Computed values

| Crystal | Theory | Remark | Result |
|---|---|---|---|
| process CrOBr2(g) + e⁻ → CrOBr(g) + Br⁺(g) + 2e⁻ | PBE0-D3(BJ)//ωB97X-D3(BJ) | not checked against measurements | thermodynamic energy threshold E_thr at 0 K 14.74 eV |
| gas-phase dissociation BMe2(OMe)⁺ → BMe(OMe) + CH3⁺ | ωB97M-V//ωB97X-D3(BJ) | not checked against measurements | fragmentation energy at 0 K 4.60 eV |